DFT results

We ran DFT-HSE06 on Ni4RhSc (space group No. 216) and found that its average DOS within approximately ±0.4 eV of the Fermi level is 0.631 states/eV per atom, its spin polarization near E_F is -61.21 % and its maximum site-projected spin moment is 0.795 μB.
When Sn-site Al in ZrSnCl6 (space group No. 148) (site fraction 1/4) is calculated with DFT (LDA) (remark: doubtful), the net magnetic moment of the simulation cell (spin only) is 0.003 μB and the maximum site-projected spin moment is 0.000 μB.
We ran r2SCAN+D3(BJ)-ATM on a neutral Zr-on-Hf antisite (site 1 of 3) in Hf3Zr2SSe9 (space group P3m1) (45-atom cell, from the pure elements) and found that its formation enthalpy is -0.1 eV.
We ran r2SCAN+D3(BJ) on a 2D slab of YHBrI (space group No. 160) (layer count 2) (remark: doubtful) and found that its conduction band minimum below the vacuum level is 3.0 eV.
We ran DFT-PBEsol on Ni-site Zn in Cu2NiMo (space group No. 99) (site fraction 1/8) and found that its substitutional energy is 0.0 eV.
When Mo substituting for Pt in L10 CoPt (space group P4/mmm) (1 in 16) is calculated with DFT-PBEsol (remark: doubtful), the average DOS within approximately ±0.4 eV of the Fermi level is 1.197 states/eV per atom, the spin polarization near E_F is -48.41 %, the net magnetic moment of the simulation cell (spin only) is 31.07 μB and the maximum site-projected spin moment is 1.798 μB.
When a (100)-oriented RuBaP surface (space group No. 129) (d_slab = 4.0 Å) is calculated with DFT-r2SCAN (remark: doubtful), the average DOS within approximately ±0.2 eV of the Fermi level is 1.010 states/eV per atom.
We ran DFT-r2SCAN on Fe-site Zn in calcite-type iron borate (site fraction 1/8) and found that its calculated largest E_g near the Fermi energy is 1.380 eV and its calculated energy gap between occupied and unoccupied states is 0.000 eV.
We ran DFT-PBEsol on BiCa2PO6 (space group No. 36) and found that its average volume per atom is 14 Å³ per atom.
We ran PET-MAD-S 1.6 (machine-learned potential) on CSi4 (space group No. 44) and found that its average volume per atom is 15 Å³ per atom.
When a neutral Sn-on-Ge antisite defect (next to 4 Si) in Sn3Ge2Si7 (space group No. 156) (calculated in a cell of 48 atoms) is calculated with DFT-r2SCAN, the calculated largest E_g near the Fermi energy is 0.345 eV and the calculated energy gap between occupied and unoccupied states is 0.345 eV.
We ran vdW-DF-cx on Cd substituting for Pd in Pd3In (space group Pm-3m) (1 in 24) and found that its average DOS within approximately ±0.4 eV of the Fermi level is 0.627 states/eV per atom.